Formula	Symmetry	System	Theory	Remark	N(E) within ~0.2 eV of E_F [states/eV per atom]
Au2 Ga1 La1 Si1	P4/nmm, No. 129	-	HISS	-	0.285
La4PdAg3	P4/mmm	(110) surface, 10.6 Å film	HSE	doubtful	0.733
SrRu2SiP	I4mm	(100) surface, 6.2 Å film	HSEsol	-	0.362
As1 Cu2 Ni1 S4	I-42m, No. 121	(100) surface plane, t_film = 5.2 Å	HISS	-	0.215